Simulation summary

According to r²SCAN+rVV10, the (11-2) Ca4(O2)F6 surface (C2/m) has a surface formation energy of 0.63 J/m². According to DFT-r2SCAN, the (113) surface of Pt5ZnAs (P4/mmm) has a surface formation energy of 1.43 J/m². At the r²SCAN+rVV10 level, the (012) facet of WTc2H (tungsten technetium hydride) (Immm) shows a surface formation energy of 2.99 J/m². At the DFT-r2SCAN level, the (10-11) facet of IrAlSi6 (iridium aluminum silicide) (R-3) shows a surface formation energy of 1.48 J/m². At the r²SCAN+rVV10 level, the (102) intermetallic HfRhBi surface (Pnma) shows a surface formation energy of 1.21 J/m². According to r²SCAN+U+rVV10, the (130) surface of RbMnZrF7 (Cmcm) has a surface formation energy of 0.51 J/m². According to DFT-r2SCAN, the (010) π-YBO3 surface has a surface formation energy of 0.91 J/m². According to DFT-r2SCAN, the (21-30) facet of Mg3N2 (magnesium nitride) (P63/mmc) has a surface formation energy of 1.48 J/m². According to DFT-r2SCAN, the (001) surface of Al3Si2 (Pmma) has a surface formation energy of 1.04 J/m². At the DFT-r2SCAN level, the (131) intermetallic Hf2Ta6MoSn3 surface (Cccm) shows a surface formation energy of 2.00 J/m². At the DFT-r2SCAN level, the (100) surface of rock-salt SnP (Fm-3m) shows a surface formation energy of 0.47 J/m². At the DFT-r2SCAN level, the (001) facet of HgZn2PdO4 (mercury zinc palladium oxide) (P2/m) shows a surface formation energy of 0.26 J/m².